DFT results

initially bare W(110), then modified (added F: 14.2 per nm²), recoil ejection of F from the surface, kick along the outward normal to the F atom, which has 2 F-W bonds to the surface and is outermost, 0.85 nm² cell at 0 K, one trajectory after a recoil of 5.66 eV by r2SCAN molecular dynamics -> magnetic moment within the F's atomic spheres (at 7.38 fs) 0.00 μB, magnetic moment within the F's atomic spheres (at 16.2 fs) 0.00 μB, magnetic moment within the F's atomic spheres (at 25.38 fs) 0.00 μB, magnetic moment within the F's atomic spheres (at 39.2 fs) 0.43 μB, magnetic moment within the F's atomic spheres (at 55.61 fs) 0.50 μB
HF-modified (0.7 nm⁻²) reconstructed a-SiO2 surface with free OH, recoil ejection of F from the surface, 1.45 nm² slab at 0 K, outermost F with 1 bond to substrate Si, launched at 8.694 eV along the outward normal, single run by r2SCAN molecular dynamics (remark: a learned potential made the glass) -> magnetic moment within the F's atomic spheres (at 5.97 fs) 0.00 μB, magnetic moment within the F's atomic spheres (at 13.03 fs) 0.00 μB, magnetic moment within the F's atomic spheres (at 21.64 fs) 0.33 μB, magnetic moment within the F's atomic spheres (at 30.64 fs) 0.51 μB, magnetic moment within the F's atomic spheres (at 42.64 fs) 0.57 μB, magnetic moment within the F's atomic spheres (at 54.64 fs) 0.55 μB
initially adsorbate-free Al(110) slab with F added at an areal density of 6.7 nm⁻², recoil ejection of F from the surface, 0.90 nm² slab at 0 K, outermost F with 1 bond to substrate Al, launched at 8.173 eV along the outward normal, single run by r2SCAN molecular dynamics -> magnetic moment within the F's atomic spheres (at 6.17 fs) 0.00 μB, magnetic moment within the F's atomic spheres (at 13.52 fs) 0.00 μB, magnetic moment within the F's atomic spheres (at 21.04 fs) 0.00 μB, magnetic moment within the F's atomic spheres (at 32.37 fs) 0.40 μB, magnetic moment within the F's atomic spheres (at 46.26 fs) 0.47 μB, magnetic moment within the F's atomic spheres (at 59.25 fs) 0.49 μB
GaN(10-10), with one F on each top Ga and one H on each top N, recoil ejection of F from the surface, kick along the outward normal to the F atom, which has 1 F-Ga bond to the surface and is outermost, 0.99 nm² cell at 0 K, one trajectory after a recoil of 6.153 eV by r2SCAN molecular dynamics -> magnetic moment within the F's atomic spheres (at 7.09 fs) 0.00 μB, magnetic moment within the F's atomic spheres (at 15.47 fs) 0.00 μB, magnetic moment within the F's atomic spheres (at 24.47 fs) 0.00 μB, magnetic moment within the F's atomic spheres (at 37.97 fs) 0.48 μB, magnetic moment within the F's atomic spheres (at 52.97 fs) 0.59 μB, magnetic moment within the F's atomic spheres (at 69.47 fs) 0.64 μB